Simulation summary

Calculations on gaseous HfCl3(OSiMe3)⁻ (doublet, anion of: trichloro(trimethylsiloxo)hafnium) with ωB97X-D3(BJ) yield a Hirshfeld spin population on the trimethylsiloxo ligand of 0.04. Calculations on gaseous PCl2(OSiMe3)⁻ (doublet, anion of: dichloro(trimethylsiloxy)phosphine) with ωB97X-D3(BJ) yield a Hirshfeld spin population on the trimethylsiloxo ligand of 0.13.